PBEsol run on Nb3AsN [Pm-3m] (remark: without LO-TO splitting) finished: highest zone-center phonon frequency = 653 cm-1
r²SCAN run on scheelite LuNbO₄ [I4₁/a] (remark: without LO-TO splitting) finished: highest zone-center phonon frequency = 799 cm-1
PBEsol run on La₂GaCoO₆ [R3̄], fixed La₂InGaO₆ cell (remark: without LO-TO splitting) finished: highest zone-center phonon frequency = 538 cm-1
PET-OMat-S+D3(BJ) (machine-learned potential) run on rutile SnO2 [P42/mnm] (remark: without LO-TO splitting) finished: highest zone-center phonon frequency = 725 cm-1; vs experiment: highest zone-centre phonon = 782 cm⁻¹ (rutile, single crystal, B2g, Raman active)
r²SCAN run on LaPdMnGe₂ [I4̄m2], +2% biaxial strain parallel to (110) (remark: without LO-TO splitting) finished: highest zone-center phonon frequency = 216 cm-1
HSE06 run on Cs₃TlF₄ [R3m], +1% biaxial strain parallel to (0001) (remark: without LO-TO splitting) finished: highest zone-center phonon frequency = 201 cm-1
PBEsol run on Ni₂AgCuIn₂ [P3m1], -3% biaxial strain parallel to (112̄0) (remark: without LO-TO splitting) finished: highest zone-center phonon frequency = 242 cm-1
SevenNet-0 (machine-learned potential) run on NbMo2Si6 [C222], +2% biaxial strain in the (001) plane, other dimensions held (remark: without LO-TO splitting) finished: highest zone-center phonon frequency = 367 cm-1
PBEsol run on GaB₂P₂Sb [P3m1] (remark: without LO-TO splitting) finished: highest zone-center phonon frequency = 725 cm-1
SG4 run on Cd2Hg2SeS2Te [Pm], +2% uniaxial strain along [010] (remark: without LO-TO splitting) finished: highest zone-center phonon frequency = 260 cm-1
SevenNet-0 (machine-learned potential) run on CaPbF6 [R-3] (remark: doubtful: it relaxed to a cell whose proportions differ from the given one's by over 8%; without LO-TO splitting) finished: highest zone-center phonon frequency = 523 cm-1
SevenNet-0 (machine-learned potential) run on Hf₂CrAuC [P4/mmm], P = 4 GPa (remark: without LO-TO splitting) finished: highest zone-center phonon frequency = 721 cm-1
r²SCAN run on Mg₂LaAs₂ [P3̄m1] (remark: without LO-TO splitting) finished: highest zone-center phonon frequency = 276 cm-1
PBEsol run on MgZn₂O₃ [P3m1] (remark: without LO-TO splitting) finished: highest zone-center phonon frequency = 582 cm-1
PBEsol run on Sn5Te [C2/m] (remark: without LO-TO splitting) finished: highest zone-center phonon frequency = 101 cm-1
PBEsol run on MgPd5 [P-62m] (remark: without LO-TO splitting) finished: highest zone-center phonon frequency = 267 cm-1